compound  system  theory  remark  result
the reaction HCOOH* → HCO* + OH* on Mo(110) precovered with 1.7 (CH3)3CN per nm²  1.75 nm² cell  rev-vdW-DF2  this method missed its lab check on clean surfaces' barriers; any barrier to entering the layer is left out  transition-state energy relative to the gas-phase reactant -1.46 eV
H2* dissociation to 2 H* on Ru(10-15) + 1.8 dmpd/nm²  1.69 nm² cell, dmpd: 2,4-dimethylpentadienyl  RPBE//rev-vdW-DF2  any barrier to entering the layer is left out  transition-state energy relative to the gas-phase reactant -0.31 eV
the reaction Zn(C2H5)2* → Zn(C2H5)* + C2H5* on Ir(111) precovered with 6.8 Cl per nm²  1.03 nm² cell  r²SCAN+rVV10//rev-vdW-DF2  the same calculation in rev-vdW-DF2 missed its lab check on clean surfaces' barriers; the saddle is mainly another motion than the bond's breaking; the top lies below the separated reactants or products  transition-state energy relative to the gas-phase reactant -1.54 eV; TS energy shift, covered minus clean surface, gas-referenced 0.87 eV
the reaction Rh(EtCp)(cod)* → Rh(cyclo[CH2CH2CHCHCH2CHCHCH])(EtCp)* + H* on Rh(111) precovered with 5.7 NH per nm²  1.57 nm² cell, cod: 1,5-cyclooctadiene  RPBE//rev-vdW-DF2  any barrier to entering the layer is left out  transition-state energy relative to the gas-phase reactant 2.45 eV